Computed values

| Crystal | Space group | System | Functional | Result | lab value |
|---|---|---|---|---|---|
| La2PbSnO6 | R-3 | - | PBEsol | computed energy band gap 2.35 eV | - |
| Ca1 O1 | P6_3/mmc | +1.5% biaxial strain in the (0001) plane, other dimensions held | HSE06+BSE | binding energy E_b of the lowest-energy direct exciton 0.680 eV; optical gap (lowest bright exciton) 4.495 eV; refractive index at λ = 589 nm from the Bethe–Salpeter equation 2.043 | unstrained Ca1 O1 (lime, cubic, Fm-3m): refractive index = 1.84 (at 589 nm) |